Q: What does DFT (r2SCAN) give for MnPd9Pt2 (P4/mmm)?
A: The compression modulus is 189 GPa.

Task: estimate the DFT (r2SCAN) result for CuCd₂GaS₄ (Cm).
Answer: stiffness matrix element C44 22.0 GPa, stiffness matrix element C55 27.5 GPa, stiffness matrix element C66 19.0 GPa, stiffness matrix element C15 16.1 GPa, stiffness matrix element C25 -0.3 GPa and stiffness matrix element C35 2.3 GPa

Task: estimate the r2SCAN+U result for Ni5V2O8(OH)4 (C2/m).
Answer: magnetic polarization J 0.32 T

Task: estimate the DFT (r2SCAN) result for Y2MgNi4Ge3 (P-4m2).
Answer: modulus of rigidity 46.5 GPa, E-modulus 124 GPa, negative ratio of transverse to axial strain 0.33, D_calc 6.73 g cm⁻³, bulk modulus B 120 GPa and universal anisotropy index A^U 0.32

Q: What does DFT (r2SCAN) give for Mg₂(BO₃)F (Pnma)?
A: The main component V_zz of the EFG tensor at B is 2.90 ×10²¹ V/m², the B quadrupolar asymmetry parameter η_Q is 0.18, the magnitude of C_Q(B) is 2.84 MHz, the highest pure quadrupole resonance frequency of boron is 1.43 MHz, the main component V_zz of the EFG tensor at F is 0.56 ×10²¹ V/m² and the F quadrupolar asymmetry parameter η_Q is 0.27.

Q: What does DFT (r2SCAN) give for TaNb2O6 (P42/mnm)?
A: The B/G ratio is 2.30, the P-wave velocity V_P is 7.31 km s⁻¹, the sound velocity v_T (shear mode) is 3.83 km s⁻¹, the mean sound velocity v_m is 4.29 km s⁻¹, the θ_D is 560 K and the κ_L,min is 1.6 W m-1 K-1.

Q: What does r2SCAN+rVV10 give for Cu₂SnTe₃ (Imm2)?
A: The volume is 28.2 A^3/atom.

Q: What does DFT (r2SCAN) give for AcP5 (P21/m)?
A: The volume is 23.6 A^3/atom.